Ca3 Cu2 [P4/mbm], Sc_Ca (6-fold site), 1 in 18 by DFT (r2SCAN) => lattice constant a 7.740 Å, lattice constant c 4.282 Å, mean distance from the doped site to its 6 nearest neighbours 2.932 Å, change in volume per atom -1.954 %